First-principles data

Within DD-r²SCAN + one-dimensional multiphonon theory with HSE06 coupling, C_O in β-gallia (on the O site with 3 Ga neighbours at a mean 1.87 Å, net spin 1 μB at charge +5 and 0 μB at charge +4) (remark: it has rearranged away from the named sites; the same atoms are lower as another defect; an unsure charge correction; one vibration describes it poorly; other routes probably dominate; depends on where the coupling is taken; such values missed their lab check badly, and real capture can be far faster) is found to have a direct multiphonon electron capture cross-section at 300 K, charge state +5 of 3.7e-23 cm².
Σ3 (112)/(112)[1-10] symmetric tilt GB of fcc Cu was studied in r2SCAN (remark: not checked against measurements), where its work of separation, W_sep equals 2.94 J m⁻².
Within HSE06 (relaxed in HSE06), chlorine interstitial (Cl_i) in a-In-Ga-Zn-O with In:Ga:Zn = 2:1:1 (at a site where it rests at charge -1 as a chloride ion, with Cl bonded to In at 2.62 Å, In at 2.65 Å, In at 2.77 Å, In at 2.96 Å, In at 2.97 Å, Fermi level at the conduction band minimum, against ½Cl2) (remark: a learned potential made the glass; not checked against measurements; one site in one model) is found to have a formation energy of the defect in the -1 charge state of -0.15 eV.
N_i in cubic boron nitride (charge +1, spin 1, about D2d symmetry, nucleus: N with 4 B at 1.52 to 1.58 Å, 2.25 Å from the atom with the most spin, mean of 8 alike) was studied in HSE06 (remark: the sign means little, as η is near 1), where its ¹⁴N nuclear quadrupole coupling constant equals -0.52 MHz and its nuclear quadrupole coupling asymmetry η equals 0.91.
An O atom (bonded to 2 In and 1 Ga at 1.85 to 2.20 Å) in amorphous InGaO_x (In/Ga = 3/1) (defect-free, quenched sample 3) was studied in r²SCAN with semicore states (remark: such values missed their lab check; a learned potential made the glass), where its NQCC C_Q for ¹⁷O equals 4.82 MHz.
Within HSE06, Al on Zr's site next to N on O's site in HfZrO4 (Pc) (an ordered alloy, in its lowest form at each charge) (remark: the supercell may bias an open shell's anisotropy; not checked against measurements) is found to have a dΔE_f/dε for (001) in-plane biaxial strain (positive in tension), q = +1, ε_F = 0 at the VBM of -7 meV/% and a strain derivative of the defect formation energy under uniaxial tension along [100], charge state +1, Fermi level at the VBM of -1 meV/%.
cubic Sc-Ni compound ScNi (Pm-3m) was studied in LAK (remark: not checked against measurements), where its S_F, summed over both spins equals 42.8 Å⁻², its average carrier speed at the Fermi level equals 6.38 ×10⁵ m/s and its density of states at the Fermi level equals 0.655 states/(eV atom).
Mo_i in α-gallium(III) nitride (net spin 3 μB at charge +3 and 2 μB at charge +2) was studied in HISS (remark: such values missed their lab check), where its classical (Franck-Condon) emission energy for radiative electron capture at charge +3 equals 1.34 eV, its Franck-Condon photoionization energy for electron release from charge +2 equals 2.87 eV, its vertical luminescence energy for valence-band hole capture, initial defect charge +2 equals 1.19 eV and its vertical optical transition energy for hole ionization at q = +3 equals 2.72 eV.
A Zn atom (bonded to 2 O of the surface) of the adsorbed product of the step O-H* + O-ZnEt* → (O)2Zn* + C2H6 (earlier: ZnEt2 binds at O-H and loses Et as C2H6) on amorphous InGaZnO4 bearing 6.9 OH groups per square nanometer (coverage 0.86 per nm²) was studied in r²SCAN+rVV10 (remark: one small patch, and a learned potential made the glass; the surface is metastable, as it has a lower form; the product may have lower forms), where its d_min(Zn_ads–O_surf) equals 1.80 Å, its longest Zn–O bond length to the surface equals 1.82 Å and its height h above the top non-H atom of the adsorbate-free slab equals 0.5 Å.
Within r²SCAN+rVV10//rev-vdW-DF2, CHCHCHC adsorbed on Al/Ir-terminated IrAl(110) (remark: the same calculation in rev-vdW-DF2 missed its lab check) is found to have a formation energy relative to CH4(g) and H2(g) of 5.30 eV.
Within r2SCAN, N_Si in β-silicon nitride (in its lowest form at each charge) (remark: not checked against measurements) is found to have an ε(+/0) − E_v of 0.43 eV, a pressure coefficient of the (+1/0) transition level relative to the valence band maximum of 32 meV/GPa and a d[E_C − ε(+1/0)]/dP of -18 meV/GPa.
Within PBE0-D3(BJ)//ωB97X-D3(BJ), the product complex of the gas-phase reaction Hf(CH3)2Cp2 + SiH(NH2)3 → HfH(CH3)Cp2 + Si(CH3)(NH2)3 (singlet; second reactant: a molecular model of a hydride on nitride; surface modeled: silicon nitride) (remark: not checked against measurements) is found to have a 298 K enthalpy referenced to the isolated reactants of -60.2 kJ mol⁻¹.
Within LAK on r²SCAN geometries, an In atom (bonded to 6 O at 2.12 to 2.35 Å) in amorphous In-Ga-Zn-O (In:Ga:Zn = 2:1:3) (defect-free, quenched sample 1) (remark: such values missed their lab check, which had only other elements; a learned potential made the glass) is found to have a quadrupole coupling constant C_Q of ¹¹⁵In of 223 MHz.
Within LAK on r²SCAN geometries, B-doped SiGe (F-43m, 2.2×10²⁰ cm⁻³, 0.926% of Si sites substituted) (ordered alloy, periodic array of neutral dopants, at the undoped r2SCAN lattice, no spin-orbit coupling) (remark: not checked against measurements) is found to have a number of free holes per dopant atom of 1.
Within HSE06, an N vacancy with added S near the interface of SiO2 on Si3N4 (1.1 Å into the amorphous SiO2 from interface 1) (remark: one site in one model; shallow levels aren't counted) is found to have an energetically favored charge state with the Fermi level at the top of the valence band of amorphous Si3N4 of 1 e and a defect charge state with the Fermi level at the conduction band edge of amorphous Si3N4 of -1 e.
The jump of one host Si atom into a neighboring Si vacancy in Mo3Si (Pm-3n) (4.23 Å jump with fractional vector 0.5, 0.5, 0.5) was studied in RPBE (remark: not checked against measurements), where its migration energy E_m equals 6.61 eV.